{"formula": "cubic Y2O3", "sg": "Ia-3", "case": "N on O's site next to N on O's site, charge +3, C1 symmetry", "xc": "HSE06 at r2SCAN's lattice", "N–N bond length at the defect [Å]": 1.170}
{"formula": "HfO2", "sg": "Pca21", "case": "N on O's site next to N on O's site, charge +1, at a 3-fold site of O, C1 symmetry", "xc": "HSE06 at r2SCAN's lattice", "N–N bond length at the defect [Å]": 1.366}
{"formula": "c-BN", "case": "nitrogen self-interstitial (N_i), +1 charge state, point group D2d", "xc": "r²SCAN", "N–N bond length at the defect [Å]": 1.241, "total magnetic moment (spin contribution) [μ_B]": 2}
{"formula": "wurtzite AlN", "sg": "P63mc", "case": "Y on Al's site next to interstitial N, charge -1, Cs symmetry", "xc": "r²SCAN", "N–N bond length at the defect [Å]": 1.489, "total magnetic moment (spin contribution) [μ_B]": 0}
{"formula": "hydroxylated anatase TiO2(001) surface (4.7 terminal OH/nm²)", "case": "N atom (bonded to N and C) of intact adsorbed benzotriazole, coverage = 0.78/nm2", "xc": "r2SCAN+rVV10", "remark": "the real surface's full reconstruction is left out", "N-N bond distance [Å]": 1.30, "N-C bond distance [Å]": 1.37, "height along the surface normal, measured from the adsorbate-free slab's topmost heavy atom [Å]": 1.1}